Q: What does r2SCAN meta-GGA give for 2H-Si (+1.5% biaxial strain in the (0001) plane)?
A: The energy relative to the unstrained cell is 6.652 meV/atom and the mean in-plane stress, positive in tension is 3.449 GPa.

Q: What does GFN1-xTB (tight binding) give for GaAl2PAs2 (I-4m2) (+3.6% biaxial strain in the (001) plane, other dimensions held)?
A: The energy relative to the unstrained cell is 23.22 meV/atom and the mean in-plane stress, positive in tension is 4.281 GPa.

Task: estimate the DFT (PBEsol) result for SrInClBr2 (P2_1/m, No. 11) (-1.2% biaxial strain in the (001) plane).
Answer: energy relative to the unstrained cell 0.764 meV/atom and mean in-plane stress, positive in tension -0.318 GPa

Task: estimate the DFT (PBEsol) result for Ba6Se3TeS2 (C2/m) (-1% biaxial strain in the (001) plane).
Answer: energy relative to the unstrained cell 1.813 meV/atom and mean in-plane stress, positive in tension -0.841 GPa

Q: What does PET-MAD-S 1.6 (machine-learned potential) give for Ag4AuSn (C2, No. 5) (-1.2% uniaxial strain along [001])?
A: The energy relative to the unstrained cell is 0.725 meV/atom and the uniaxial stress, positive in tension is -1.025 GPa.

Q: What does DFT (PBEsol) give for MgAg2SiSe4 (I-42m) (-3% uniaxial strain along [001])?
A: The energy relative to the unstrained cell is 1.948 meV/atom and the uniaxial stress, positive in tension is -0.821 GPa.

Task: estimate the r2SCAN meta-GGA result for CsRbSn2O3 (R-3m, No. 166) (-2.4% biaxial strain in the (10-10) plane, other dimensions held).
Answer: energy relative to the unstrained cell 6.015 meV/atom and mean in-plane stress, positive in tension -1.695 GPa

Q: What does r2SCAN meta-GGA give for K2ZnGeCl6 (R3, No. 146) (+3% biaxial strain in the (10-10) plane, other dimensions held)?
A: The energy relative to the unstrained cell is 2.925 meV/atom and the mean in-plane stress, positive in tension is 0.487 GPa.

Task: estimate the WC result for K3Ta2BiO9 (P-3m1, No. 164) (+2.25% biaxial strain in the (0001) plane).
Answer: energy relative to the unstrained cell 12.15 meV/atom and mean in-plane stress, positive in tension 6.351 GPa

Task: estimate the SevenNet-0+D3(BJ) (machine-learned potential) result for BaMgS2O8 (R-3, No. 148) (+2.4% biaxial strain in the (10-10) plane).
Answer: energy relative to the unstrained cell 4.481 meV/atom and mean in-plane stress, positive in tension 2.251 GPa

Q: What does DFT (PBEsol) give for K2GeCl6 (I4/m, No. 87) (+3% shear strain between [100] and [001])?
A: The energy relative to the unstrained cell is 0.380 meV/atom and the shear stress is 0.153 GPa.

Q: What does GFN1-xTB (tight binding) give for ordered In0.2Al0.8P (R3m, No. 160) (+1% biaxial strain in the (0001) plane)?
A: The energy relative to the unstrained cell is 1.926 meV/atom and the mean in-plane stress, positive in tension is 1.357 GPa.

Task: estimate the HSE06 hybrid DFT result for In2SnS (I-42d) (+2.25% uniaxial strain along [110]).
Answer: energy relative to the unstrained cell 2.979 meV/atom and uniaxial stress, positive in tension 1.314 GPa

Task: estimate the TM result for MgCd2Te3 (Cmc2_1, No. 36) (-1.5% uniaxial strain along [001]).
Answer: energy relative to the unstrained cell 1.194 meV/atom and uniaxial stress, positive in tension -0.686 GPa

Q: What does MACE-MPA-0 (machine-learned potential) give for Ag3Cd2BiO6 (C2/m, No. 12) (-1% biaxial strain in the (010) plane)?
A: The energy relative to the unstrained cell is 1.694 meV/atom and the mean in-plane stress, positive in tension is -1.629 GPa.

Task: estimate the MS-B86bl result for ordered Sn0.125Si0.875 (P3m1, No. 156) (+3.6% biaxial strain in the (0001) plane, other dimensions held).
Answer: energy relative to the unstrained cell 34.33 meV/atom and mean in-plane stress, positive in tension 6.575 GPa

Task: estimate the PET-OMat-S (machine-learned potential) result for hexagonal Gd2O3 (-3.6% biaxial strain in the (10-10) plane, other dimensions held).
Answer: energy relative to the unstrained cell 35.90 meV/atom and mean in-plane stress, positive in tension -11.88 GPa

Task: estimate the DFT-LDA result for ordered PbSe0.8Te0.2 (R-3m, No. 166) (+2% biaxial strain in the (0001) plane).
Answer: energy relative to the unstrained cell 5.111 meV/atom and mean in-plane stress, positive in tension 1.430 GPa

Task: estimate the r2SCAN meta-GGA result for In2Te (C2/m, No. 12) (-3% biaxial strain in the (001) plane) (remark: doubtful).
Answer: energy relative to the unstrained cell 13.09 meV/atom and mean in-plane stress, positive in tension -1.520 GPa

Task: estimate the r2SCAN meta-GGA result for zinc blende GaSb (+1.5% biaxial strain in the (110) plane).
Answer: energy relative to the unstrained cell 4.690 meV/atom and mean in-plane stress, positive in tension 1.702 GPa

Q: What does HSE06 hybrid DFT give for Si7C (Amm2) (+1.12% shear strain between [100] and [001])?
A: The energy relative to the unstrained cell is 0.602 meV/atom and the shear stress is 0.989 GPa.

Task: estimate the PET-MAD-S 1.6 (machine-learned potential) result for sphalerite ZnTe (-1.6% uniaxial strain along [111]).
Answer: energy relative to the unstrained cell 1.722 meV/atom and uniaxial stress, positive in tension -1.240 GPa

Task: estimate the WC result for SnPbGe3Si3 (Pm) (+1.6% biaxial strain in the (001) plane, other dimensions held).
Answer: energy relative to the unstrained cell 5.468 meV/atom and mean in-plane stress, positive in tension 2.150 GPa

Task: estimate the r2SCAN meta-GGA result for RbPtO6I (P312, No. 149) (+1.6% biaxial strain in the (11-20) plane).
Answer: energy relative to the unstrained cell 2.500 meV/atom and mean in-plane stress, positive in tension 1.491 GPa